DFT results

| formula | space group | system | functional | calculated energy gap [eV] |
|---|---|---|---|---|
| La3Rh2NiSn3 | P-62m | (10-10) surface, 19.4 Å film | PBEsol+DMFT | 0.00 |